Computed values

- hexagonal Ca₅P₃O₁₂F (0001) with a tetragonal platinum manganese (101) overlayer: r²SCAN+rVV10 with HSE06 band edges (remark: this method failed a lab check: a barrier's change between two metals on one substrate) electron barrier 3.75 eV, hole barrier 3.79 eV
- V3Si on AlP(110): r²SCAN with HSE06 band edges (remark: this method failed a lab check: a barrier's change between two contacts on one III–V crystal; this method failed a lab check: a barrier's change between two nitrides or other such compounds on Si or Ge) electron barrier 0.79 eV, hole barrier 1.47 eV
- cubic beryllium selenide (110) with a cubic TiW (110) [bcc (110)] overlayer: r²SCAN+rVV10 with HSE06 band edges (remark: this method failed a lab check: a barrier's change between two metals on one substrate) electron barrier 1.18 eV, hole barrier 2.15 eV
- hexagonal silicon nitride (101̄0) with a hexagonal Ti₂AlN (0001) overlayer: r²SCAN+rVV10 with HSE06 band edges (remark: this method failed a lab check: a barrier's change between two metals on one substrate) electron barrier 3.10 eV, hole barrier 2.69 eV
- monolayer MoSe2 on WSi2(110): r²SCAN+rVV10 with HSE06 band edges (remark: this method failed a lab check: a barrier's change between two contacts, against spectra) electron barrier 0.617 eV, hole barrier 1.188 eV
- R-3m PtCoO2(01-12) on P-3m1 HfS2(0001): r²SCAN+rVV10 with HSE06 band edges (remark: this method failed a lab check: a barrier's change between two metals on one substrate) electron barrier 0.27 eV, hole barrier 1.58 eV
- orthorhombic LaOS (201) with a hexagonal hafnium (101̄1) overlayer: r²SCAN+rVV10 with HSE06 band edges (remark: this method failed a lab check: a barrier's change between two metals on one substrate) electron barrier 0.71 eV, hole barrier 1.80 eV
- cubic SiGe (110) with a cubic Nb₃Al₂C (110) overlayer: r²SCAN+rVV10 with HSE06 band edges (remark: this method failed a lab check: a barrier's change between two metals on one substrate) electron barrier 0.70 eV, hole barrier 0.31 eV
- Pnma PdSi(111) on I-43d Th3Sb4(110): r²SCAN+rVV10 with HSE06 band edges (remark: this method failed a lab check: a barrier's change between two metals on one substrate) electron barrier -0.10 eV, hole barrier 0.24 eV
- orthorhombic TaVO₅ (100) with a tungsten (110) [Im3̄m] overlayer: r²SCAN+rVV10 with HSE06 band edges (remark: this method failed a lab check: a barrier's change between two metals on one substrate) electron barrier 0.16 eV, hole barrier 3.34 eV
- cubic lanthanum aluminate (110) with a tetragonal NbIr (110) overlayer: r²SCAN+rVV10 with HSE06 band edges (remark: this method failed a lab check: a barrier's change between two metals on one substrate) electron barrier 1.34 eV, hole barrier 3.52 eV
- a-HfMgO₃/4H-SiC: r²SCAN with hybrid band edges (remark: a learned potential made the glass; this method failed a lab check: barrier for electrons) electron barrier 0.635 eV